Computed values

Q: What does DFT-r2SCAN give for the 18 O atoms (those within 4 Å of the defect) at an O vacancy with one H 2.9 Å away (charge -1; as H on metal; the missing O was bonded to 2 In and 2 Ga; the metals nearest to the vacant site are Zn at 0.9 Å, In at 2.2 Å, In at 2.4 Å, Ga at 2.6 Å and Zn at 3.4 Å) in a-InGaZnO (In:Ga:Zn = 2:3:1) (remark: not checked against measurements; a learned potential made the glass; metals trap two of the electrons, and in HSE06 such forms are almost never as stable as charge +1; without the cell's charged background, about 0.2 eV higher per unit of positive charge)?
A: The average initial-state O 1s core-level binding energy shift relative to the same atoms in the defect-free structure is 0.00 eV.

Q: What does r2SCAN + Kubo-Greenwood on PBEsol geometries give for a random distribution of V on the Ni sublattice of orthorhombic NiSi (Pnma) (defect concentration 12.0 per 100 sites overall, 24% on the Ni sublattice, FM starting configuration, frozen lattice, orientationally averaged, 1/ρ = 1/ρ_↑ + 1/ρ_↓) (remark: spin mixing could raise it; some moments ended antiparallel, which may not be the lowest order; a cell changed shape, which a film might not allow; this functional tends to overestimate metals' moments)?
A: The electrical resistivity in the T → 0 limit is 221 micro-ohm cm and the specific residual resistivity of the defects ρ_0/c is 18 μΩ cm per % of sites.